formula, symmetry, functional, result
Li2CaPbF6, Fm-3m, HSE06 hybrid DFT, atomic volume 11.1 Å3/atom
Cu3La3Sb4, #220, "a learned potential, at 300 K with vibrations, on a structure that the potential relaxed and DFT didn't", mean atomic volume at T = 300 K from a machine-learned force field with lattice vibrations 23.70 Å3/atom